Within r2SCAN+rVV10, one Ar atom in Al2SiO5 (amorphous) (static geometry at the minimum-energy site of one simulation cell, centre 2.56 Å from the closest atom of the guest-free glass, closest contact Ar···O = 2.73 Å) (remark: a learned potential made the glass) is found to have a highest harmonic frequency of the guest (host atoms fixed) of 200 cm⁻¹, a 2nd highest harmonic frequency of the guest (host atoms fixed) of 100 cm⁻¹ and a harmonic vibrational frequency of the guest's 3rd highest mode with the glass atoms frozen of 60 cm⁻¹.
the aqueous reaction H2O + H9N3O2Si3 (SMILES O[Si]1(O)N[SiH2]N[SiH2]N1) → Si(OH)3(NHSiH2NHSiH2NH2) (undissociated molecules at 1 mol/L in pure water, no explicit solvent) was studied in LC-ωPBE-D3(BJ)/SMD//B3LYP-D4 (remark: checked against only a few measurements), where its free energy of reaction ΔG_r (T = 25 °C) equals -25.5 kJ mol⁻¹.